Calculated properties

formula, space group, functional, result
La4Ga2N, I4/mmm, r2SCAN meta-GGA, ε_1 at 633 nm -0.41; imaginary part of the dielectric function at 633 nm 15
Pd4Zn5Al, C2/m, r2SCAN meta-GGA, ρλ product along the least favorable axis 13.7 ×10⁻¹⁶ Ω m²
hexagonal RbCaP3O9, "P-6c2, #188", r2SCAN meta-GGA, average Bader charge of Rb 0.91 e; average Bader charge of Ca 1.69 e; average Bader charge of P 3.88 e; average Bader charge of O -1.58 e
orthorhombic Rb2MnSiS4, "Fddd, #70", r2SCAN+rVV10, number of 4p electrons per rubidium atom in filled states 6.0; occupied Rb 4p band center relative to the valence band maximum -10.62 eV; number of 3d electrons per manganese atom in filled states 5.3; occupied Mn 3d band center relative to the valence band maximum -2.29 eV; number of 3p electrons per silicon atom in filled states 2.3; number of 3p electrons per sulfur atom in filled states 4.9
triclinic UTa2OS6Cl6, "P-1, #2", r2SCAN+rVV10, average volume per atom 25.2 Å3/atom
triclinic C12H12CoN2O6V2, "P-1, #2", r2SCAN+rVV10, Pugh ratio (K/G) 1.81; longitudinal sound velocity 4.22 km/s; shear sound velocity 2.38 km/s; average elastic wave velocity v_m 2.65 km/s; Debye temperature 362 K; minimum lattice thermal conductivity κ_min 1.1 W m⁻¹ K⁻¹
Zn2BeCl6, C2/c, r2SCAN+rVV10, average Bader charge of Zn 1.19 e; average Bader charge of Be 1.72 e; average Bader charge of Cl -0.68 e
monoclinic Li2LaYSe4, "P2/m, #10", r2SCAN meta-GGA, average volume per atom 24.7 Å3/atom
BaNiCuSi, P-6m2, r2SCAN meta-GGA, reflectance dip wavelength 410 nm; reflectivity at the dip 29 %
Rb3Li2VF8, P-3m1, r2SCAN+U shifted to the HSE06 gap, refractive index n (λ → ∞) 1.44; high-frequency dielectric constant ε_∞ 2.06; refractive index at a wavelength of 589 nm 1.44; long-wavelength refractive-index anisotropy 0.000; 589 nm birefringence 0.001; ν_d 86
monoclinic Rh2Cu5, "C2/c, #15", r2SCAN meta-GGA, L* (CIELAB colour) 84; CIE 1976 a* coordinate 0.00; yellowness (b*) 3; chroma in the CIE L*a*b* colour space 3
tetragonal Mg4Rh5Ga, "P4/mmm, #123", r2SCAN meta-GGA, bare intraband plasma frequency ħω_p 6.12 eV; lowest of the three principal unscreened plasma energies 4.98 eV; lowest plasmon frequency 16.15 eV; quasi-static Q_LSPR (−ε_1/ε_2) at 633 nm 0.34; solar absorptance of an opaque sample 35 %; luminous transmittance T_lum for a 10 nm thin film 33 %
Hf5Te4, I4/m, HSE06 hybrid DFT, theoretical bandgap 0.00 eV
YRh2Ga2, P4/nmm, r2SCAN meta-GGA, ρλ product along the least favorable axis 22.6 ×10⁻¹⁶ Ω m²
tetragonal Ag4Zn2Sn, "I4/mmm, #139", r2SCAN meta-GGA, E_form 0.09 eV atom⁻¹
triclinic NiP2O7, "P-1, #2", r2SCAN+U, average volume per atom 11.2 Å3/atom
PtC4O2N2H10Cl2, P-1, r2SCAN+rVV10, elastic stiffness C11 17.4 GPa; elastic stiffness C12 12.5 GPa; elastic stiffness C13 8.5 GPa; elastic stiffness C22 24.3 GPa; elastic stiffness C23 13.6 GPa; elastic stiffness C33 32.6 GPa
tetragonal Ti5TaSn2, "I4/mmm, #139", r2SCAN meta-GGA, saturation magnetization 0.10 T; spin polarization at the Fermi level -8 %
murdochite-type Mg6MnO8, -, r2SCAN+U, average QTAIM atomic volume of Mg 4.5 Å3; average QTAIM atomic volume of Mn 6.5 Å3; average QTAIM atomic volume of O 14.1 Å3
ThRu2B2, Fddd, r2SCAN meta-GGA, average Bader charge of Th 1.85 e; average Bader charge of Ru -0.53 e; average Bader charge of B -0.39 e
hexagonal Gd3Ni13B2, "P6/mmm, #191", r2SCAN meta-GGA, average QTAIM atomic volume of Gd 15.8 Å3; average QTAIM atomic volume of Ni 12.7 Å3; average QTAIM atomic volume of B 7.7 Å3
cubic BaSrZnIn, "F-43m, #216", r2SCAN meta-GGA, average volume per atom 34.3 Å3/atom
tetragonal TbFe2Si2, "I4/mmm, #139", r2SCAN meta-GGA, bulk modulus 131 GPa
BaPdThSe3, Cmcm, r2SCAN+rVV10, electron effective mass along [100] 0.86 m_e; electron effective mass m_e* along the c direction 1.6 m_e; electron effective mass along the b axis 4.5 m_e
rhombohedral CaHf(SO4)3, "R3c, #161", r2SCAN meta-GGA, ab-plane effective electron mass 5.5 m_e; electron effective mass m_e* along the c direction 3.5 m_e
orthorhombic La6In5Sb, "Immm, #71", r2SCAN meta-GGA, principal EFG component V_zz at the Sb site -7.87 ×10²¹ V/m²; Sb-site field-gradient asymmetry parameter 0.12; magnitude of e²qQ/h at the Sb site 103 MHz; Sb NQR frequency ν_NQR (highest line) 30.9 MHz
monoclinic Y2Ru2CP2, "C2/m, #12", r2SCAN meta-GGA, elastic stiffness C11 246 GPa; elastic stiffness C12 87.4 GPa; elastic stiffness C13 68.0 GPa; elastic stiffness C22 270 GPa; elastic stiffness C23 113 GPa; elastic stiffness C33 216 GPa
triclinic Pd(PO4)(OH), "P-1, #2", r2SCAN shifted to the HSE06 gap, refractive index n (λ → ∞) 2.35; high-frequency dielectric constant ε_∞ 5.53; refractive index at a wavelength of 589 nm 2.58; long-wavelength refractive-index anisotropy 0.101; 589 nm birefringence 0.145; photon energy at which the direct absorption coefficient reaches 1 μm⁻¹ 2.65 eV
tetragonal Cs2SnBr2F4, "I4/mmm, #139", r2SCAN+rVV10, electron DOS effective mass 0.63 m_e; effective density of states for electrons at T = 300 K 1.2e+19 cm⁻³; ΔE to next CB 2.69 eV; hole effective mass m_h* 2.1 m_e; hole density-of-states effective mass 3.8 m_e; effective density of states at the valence band edge at 300 K 1.8e+20 cm⁻³
hexagonal Ti5Ge3, "P63/mcm, #193", r2SCAN meta-GGA, "ε″ (interband, 0.5 eV) 49; ε″ (interband, 0.75 eV) 34; ε″ (interband, 1 eV) 27; ε″ (interband, 1.25 eV) 26; ε″ (interband, 1.5 eV) 28; ε″ (interband, 2 eV) 23"
trigonal Cd2Ru(CN)6, "P-31m, #162", r2SCAN meta-GGA, bulk modulus B 64.0 GPa
RbIn(CO3)2, R-3, r2SCAN meta-GGA, electron band mass 0.92 m_e